First-principles data

crystal  space group  system  method  remark  result
RuCr₃V₃Mn  No. 47  -  PBEsol  -  transverse wave speed cT in a polycrystalline solid 3.887 km/s; θD from the mean sound velocity 565.9 K
VMgGe(100) surface  No. 129  7.6 Å thin film  PBEsol  -  work function Φ 4.28 eV
A-type yttrium(III) oxide  No. 164  As at the O position (4-fold site), doped with 11.1% arsenic  Hartree-Fock  -  total magnetization of the cell 1 μ_B; largest local magnetic moment (spin contribution) 0.395 μ_B
TaCo2Al5  I4/mmm  -  r2SCAN  -  average DOS within approximately ±0.4 eV of the Fermi level 0.248 states/eV per atom
Nb3B2  P4/mbm  Sn substituting for Nb (6-fold site), 1 in 18  PBEsol  -  average DOS within approximately ±0.4 eV of the Fermi level 0.346 states/eV per atom
TiWMn4  F-43m  -  MS-B86bl  -  average DOS within approximately ±0.4 eV of the Fermi level 1.300 states/eV per atom
SnGeSi₁₄  No. 8  neutral Cu in an interstitial position, 48-site supercell, all Δμ = 0 relative to the elemental phases  r2SCAN+rVV10  doubtful: it includes the strain energy of another functional's geometry  formation energy 1.53 eV
AlPd₂Sr  No. 166  Ba at the Sr position, 1-in-8 replacement  HSE06  doubtful: it includes the strain energy of another functional's geometry  energy of substitution 0.16 eV
δ-Al₃Pd₂  -  -  r2SCAN+SOC  -  average DOS within approximately ±0.4 eV of the Fermi level 0.220 states/eV per atom
AgNbZr₂  No. 123  -  r2SCAN  -  unit cell dimension a 3.428 Å; length of lattice vector c 6.906 Å; crystal density 7.841 g/cm3; avg. NN distance rNN 2.953 Å; shortest interatomic distance 2.930 Å
LaYO2Te  I4mm  -  B3PW91  -  calculated band gap 2.68 eV
Zn₅CdSSe₅  No. 8  neutral Zn self-interstitial, 36-site supercell, all Δμ = 0 relative to the elemental phases  PBEsol  -  formation energy 2.18 eV